Simulation summary

Q: What does BEEF-vdW give for a neutral Au vacancy (next to 3 In and 6 Sc) in ScAuIn [P-62m] (27-atom cell, from the pure elements) (remark: doubtful: it includes the strain energy of another functional's geometry)?
A: The energy of formation is 1.9 eV.

Task: estimate the r2SCAN result for a neutral Ga-on-Co antisite in Sc3RuCo2Ga3 [P31m] (27-atom cell, from the pure elements).
Answer: energy of formation -0.9 eV

Q: What does N12 give for a neutral tin antisite on the rhodium site in RhPtPdSn [Pmmm] (32-atom supercell, referenced to the pure elements) (remark: doubtful: it includes the strain energy of another functional's geometry)?
A: The energy of formation is -0.5 eV.

Task: estimate the PBEsol result for a neutral F vacancy in HfVF6 [Fm-3m] (32-atom cell, from the pure elements).
Answer: energy of formation 6.3 eV

Q: What does r2SCAN give for a neutral arsenic antisite on the nickel site in NiZnAs [F-43m] (24-atom supercell, referenced to the pure elements)?
A: The energy of formation is 2.0 eV.

Task: estimate the PET-OMat-S (machine-learned potential) result for a neutral Y vacancy in YCo2Si2 [I4/mmm] (25-atom cell, from the pure elements).
Answer: energy of formation 4.1 eV

Q: What does r2SCAN give for a neutral copper-site vacancy (site 4 of 6) in Cu<sub>9</sub>Al<sub>4</sub> [P-43m] (52-atom cell, Al-rich growth conditions) (remark: doubtful)?
A: The energy of formation is 0.5 eV.

Q: What does PBEsol give for a neutral Y vacancy (next to 12 Cu, 1 Mg and 3 Y) in MgY3Cu8 [Cm] (36-atom cell, from the pure elements)?
A: The energy of formation is 1.0 eV.

Q: What does HSE06 give for a neutral silicon-site vacancy in Pd<sub>8</sub>Si<sub>2</sub>P [P-1] (33-atom supercell, referenced to the pure elements) (remark: doubtful: it includes the strain energy of another functional's geometry)?
A: The energy of formation is 3.1 eV.

Q: What does PBEsol give for a neutral germanium antisite on the silicon site in Ge<sub>3</sub>Si<sub>2</sub>C<sub>3</sub> [Fmm2] (64-atom supercell, referenced to the pure elements)?
A: The energy of formation is 0.8 eV.

Q: What does PET-OMAD-S (machine-learned potential) give for a neutral molybdenum-site vacancy in Ti<sub>4</sub>MoRu<sub>3</sub> [P4/mmm] (32-atom supercell, referenced to the pure elements)?
A: The energy of formation is 1.8 eV.

Task: estimate the rVV10 result for a neutral Se-on-Pt antisite in TiPtS2Se2 [Pm] (24-atom cell, from the pure elements).
Answer: energy of formation 1.8 eV

Task: estimate the HSE06 result for a neutral nickel-site vacancy (site 1 of 3) in CoNi<sub>3</sub>Cu<sub>2</sub>Al<sub>6</sub> [Amm2] (24-atom supercell, referenced to the pure elements) (remark: doubtful: it includes the strain energy of another functional's geometry).
Answer: energy of formation 1.4 eV

Task: estimate the MACE-MPA-0 (machine-learned potential) result for a neutral scandium antisite on the indium site (site 3 of 3) in Sc<sub>2</sub>In<sub>3</sub>AlN<sub>6</sub> [Pmm2] (48-atom supercell, referenced to the pure elements).
Answer: energy of formation -4.6 eV

Task: estimate the r2SCAN result for the neutral lanthanum self-interstitial in La<sub>2</sub>PdSi<sub>3</sub> [P6/mmm] (24-atom supercell, referenced to the pure elements).
Answer: energy of formation 4.2 eV

Q: What does WC give for a neutral palladium antisite on the lanthanum site in La<sub>2</sub>RuPd [Fm-3m] (32-atom supercell, referenced to the pure elements) (remark: doubtful: it includes the strain energy of another functional's geometry)?
A: The energy of formation is 2.0 eV.

Task: estimate the PET-MAD-S 1.6 (machine-learned potential) result for a neutral gallium antisite on the antimony site (next to 1 Ga and 3 In) in In<sub>4</sub>Ga<sub>2</sub>As<sub>3</sub>Sb<sub>3</sub> [P1] (36-atom supercell, referenced to the pure elements).
Answer: energy of formation 1.2 eV

Q: What does HSE06 give for the neutral indium self-interstitial in InCdTiCl<sub>6</sub> [P312] (27-atom supercell, referenced to the pure elements) (remark: doubtful: it includes the strain energy of another functional's geometry)?
A: The energy of formation is 1.3 eV.

Task: estimate the PBEsol result for the neutral phosphorus self-interstitial in Ba<sub>2</sub>P<sub>7</sub>Br [P2<sub>1</sub>/m] (40-atom supercell, referenced to the pure elements).
Answer: energy of formation 1.6 eV

Task: estimate the HSE06 result for a neutral Cs interstitial in Cs2MgCdP2 [P-4m2] (24-atom cell, from the pure elements) (remark: doubtful: it includes the strain energy of another functional's geometry).
Answer: energy of formation 4.1 eV

Task: estimate the MACE-MPA-0 (machine-learned potential) result for a neutral nickel-site vacancy in YbNi<sub>4</sub>Au [F-43m] (24-atom supercell, referenced to the pure elements).
Answer: energy of formation 1.2 eV

Task: estimate the r²SCAN+D3(BJ)+SOC result for a neutral zirconium-site vacancy (site 2 of 2) in HfZr<sub>2</sub>PtTe<sub>8</sub> [P3m1] (36-atom supercell, referenced to the pure elements) (remark: doubtful: it includes the strain energy of another functional's geometry).
Answer: energy of formation 5.5 eV

Task: estimate the MS-PBEl result for a neutral Sn-on-Cd antisite in Pb2CdSnS4 [Pmm2] (32-atom cell, from the pure elements) (remark: doubtful: it includes the strain energy of another functional's geometry).
Answer: energy of formation 0.3 eV

Q: What does r2SCAN give for a neutral titanium antisite on the molybdenum site (site 1 of 3) in Zr<sub>2</sub>TiMo<sub>3</sub>N<sub>6</sub> [P312] (36-atom supercell, referenced to the pure elements)?
A: The energy of formation is -2.5 eV.

Q: What does r2SCAN give for a neutral palladium-site vacancy (site 3 of 4) in Sc<sub>2</sub>HfPd<sub>9</sub> [P4/mmm] (24-atom supercell, referenced to the pure elements)?
A: The energy of formation is 2.0 eV.

Q: What does vdW-DF-cx give for a neutral S vacancy (site 3 of 3) in Y8P3S4 [C2/m] (30-atom cell, from the pure elements) (remark: doubtful: it includes the strain energy of another functional's geometry)?
A: The energy of formation is 5.2 eV.

Q: What does PET-OMAD-S (machine-learned potential) give for a neutral aluminum-site vacancy (8-fold site) in RhAl<sub>3</sub> [P4<sub>2</sub>/mnm] (32-atom cell, Rh-rich growth conditions)?
A: The energy of formation is 0.8 eV.

Q: What does r2SCAN give for the neutral indium self-interstitial in Au<sub>14</sub>ZnIn [P4/mmm] (32-atom supercell, referenced to the pure elements) (remark: doubtful: the cell, or its vacuum, may be too small for this result)?
A: The energy of formation is 2.3 eV.

Task: estimate the LDA result for the neutral aluminum self-interstitial in LiAlSi<sub>2</sub>O<sub>6</sub> [C222] (40-atom supercell, referenced to the pure elements) (remark: doubtful: it includes the strain energy of another functional's geometry).
Answer: energy of formation 3.2 eV

Task: estimate the r2SCAN result for a neutral nitrogen-site vacancy in Zr<sub>4</sub>C<sub>2</sub>NO [R-3m] (32-atom supercell, referenced to the pure elements).
Answer: energy of formation 3.3 eV

Q: What does PBEsol give for a neutral gallium-site vacancy (next to 3 As and 1 Sb) in In<sub>2</sub>Ga<sub>4</sub>As<sub>5</sub>Sb [C2] (24-atom supercell, referenced to the pure elements) (remark: doubtful: it relaxed to a cell whose proportions differ from the given one's by over 8%)?
A: The energy of formation is 2.3 eV.

Q: What does rMS-RPBEl give for a neutral Pd-on-In antisite (site 2 of 2) in Mg12PdIn3 [P4/mmm] (32-atom cell, from the pure elements) (remark: doubtful: it includes the strain energy of another functional's geometry)?
A: The energy of formation is -0.9 eV.